Compound & System & Method & Remark & Result \\
\hline
isolated S⁰–Te⁰ atom pair & lowest electronic state found, classical scattering, repulsive part of the potential, vs. center-of-mass energy & scalar-relativistic LDA & not checked against measurements; the basis may hold a barely bound electron too tightly & momentum-transfer cross section (at 3000 eV) 0.642 Å² \\
gas-phase fragmentation of MoOClBr⁺ to O⁺ and neutral MoClBr & - & ωB97M-V//ωB97X-D3(BJ) & not checked against measurements & dissociation energy at 0 K 11.06 eV \\
α-cristobalite SiO2(101) with 4.9 single silanols per nm² & reaction O-Zr(NMe2)3* + NH3 → O-Zr(NH2)(NMe2)2* + HNMe2 (co-reactant's ligand exchange; following O-H* + Zr(NMe2)4 → O-Zr(NMe2)3* + HNMe2; the grafted Zr is bonded to one O and one OH of the surface), 1.63 nm² cell & r²SCAN+rVV10 & this method missed its lab check on barriers; a barrierless path may exist; a lower path may exist & activation barrier (from the adsorbed state) 1.09 eV; transition-state energy (relative to the separated reactants) 0.33 eV \\
gas-phase ligand exchange Nb((CH3)3CN)(N(CH3)2)3 + SiH2Cl2 → Nb((CH3)3CN)(N(CH3)2)2Cl + SiH2ClN(CH3)2 & - & PW6B95-D3(BJ)//ωB97X-D3(BJ) & not checked against measurements & activation enthalpy at 298 K (from separated reactants, singlet path) -8.6 kJ/mol \\
Ni at the Σ7 (21-30)[0001] symmetric tilt grain boundary in hcp Ru & dopant on Ru site, 3.28 dopant atoms/nm² & r2SCAN & the solute changed the boundary's structure & shortest Ni-Ru distance 2.36 Å; Bader charge of the Ni solute -0.03 e; expansion normal to the boundary, relative to the clean one -0.17 Å \\
surface reaction Hf(NH$_2$)I$_2$_ads → Hf(NH$_2$)I_ads + I_ads on HfN(100), Hf/N termination & - & r²SCAN+rVV10//rev-vdW-DF2 & this method puts whole depositions too far uphill; the program warned about an electronic state & reaction energy (each species adsorbed separately) -0.08 eV \\
2H-aluminum nitride & tungsten interstitial, neutral charge state, defect density 1×10²⁰ cm⁻³ & r²SCAN + T-matrix and Boltzmann transport & this method missed its lab check & mean phonon-defect scattering rate (2 THz) 7.4 ns⁻¹; mean phonon-defect scattering rate (3 THz) 60 ns⁻¹; mean phonon-defect scattering rate (4 THz) 270 ns⁻¹; mean phonon-defect scattering rate (6 THz) 260 ns⁻¹; mean phonon-defect scattering rate (8 THz) 200 ns⁻¹; mean phonon-defect scattering rate (12 THz) 260 ns⁻¹ \\
clean (100) surface of TiN & reaction MoO2Br2 → MoO2Br* + Br*, 1.16 nm² of surface per supercell & optB88-vdW//r²SCAN+rVV10 & not checked against measurements & reaction energy (from the separated reactants to the adsorbed products) -3.83 eV \\